Calculated properties

We ran r2SCAN+rVV10 on orthorhombic Al5 Sb3 Te3 (Pmm2, No. 25) and found that its B_0 is 41 GPa.
When PbTiS2 (R-3m) is calculated with r2SCAN+rVV10, the B_0 is 66 GPa.
We ran DFT-r2SCAN on orthorhombic Ba4 P1 (Fdd2, No. 43) and found that its B_0 is 13 GPa.
When rhombohedral C1 F1 Ti2 (R-3m, No. 166) is calculated with DFT-r2SCAN, the B_0 is 133 GPa.
When ErV4Al8 (I4/mmm) is calculated with DFT-r2SCAN, the B_0 is 101 GPa.
We ran DFT-r2SCAN on rhombohedral Ga2 O6 Sr3 (R-3, No. 148) and found that its B_0 is 98 GPa.
We ran DFT-r2SCAN on wurtzite-derived Zn2SbN3 (Cmc21, No. 36) and found that its B_0 is 148 GPa.
When rhombohedral C5 Hf4 Ti1 (R-3m, No. 166) is calculated with DFT-r2SCAN, the B_0 is 246 GPa.
We ran DFT-r2SCAN on orthorhombic As1 Ge1 Pr2 (Cmcm, No. 63) and found that its B_0 is 71 GPa.
When tetragonal Ge1 Ta1 Y1 (P4/nmm, No. 129) is calculated with DFT-PBEsol, the B_0 is 115 GPa.
When orthorhombic Sc2 Si1 (Pnma, No. 62) is calculated with DFT-r2SCAN, the B_0 is 85 GPa.
When trigonal Ag2 Ca1 Te2 (P-3m1, No. 164) is calculated with DFT-r2SCAN, the B_0 is 46 GPa.